Formula & Space group & System & Method & Total magnetization of the cell [μ_B] & Maximum site-projected spin moment [μ_B] \\
\hline
SiO$_{2}$ (silicon dioxide) & Ibam & Cd-on-Si substitution (site 2 of 2), 16.7% Cd & TASK & 2 & 0.603 \\